Simulation summary

1. NbZr2HfO8 (#82): MACE-MPA-0 (machine-learned potential) lowest optical-branch frequency at the BZ center (negative for an imaginary mode) 89.71 cm-1
2. AlAuSe2 (#156): PET-MAD-S 1.6 (machine-learned potential) lowest optical-branch frequency at the BZ center (negative for an imaginary mode) 34.94 cm-1